First-principles data

Crystal & System & Method & Remark & Segregation energy relative to the most stable site in bulk Mo (negative = favourable) [eV] \\
\hline
Re diffusion along a Σ9 symmetric tilt grain boundary in bcc Mo with (114) boundary plane and [1-10] tilt axis & - & r²SCAN & this method missed its lab check & -0.56 \\
B diffusion along the coincidence interface of Mo(110) with Si-terminated 3C-SiC(111) & domain-matched at 6:5 surface unit cells, 19.5° twist, SiC carrying strains of 2.3% and 0.2% & r²SCAN & this method missed its lab check; an idealized interface; some host atoms leave their sites in the lowest form & -2.12 \\
Ti diffusion along the coincidence interface of Mo(110) with Ti-terminated TiN(111) & matched at 14:13 surface cells, rotated by 0.8°, TiN strained by 0.2% and -2.7% & r²SCAN & this method missed its lab check; an idealized interface & 0.16 \\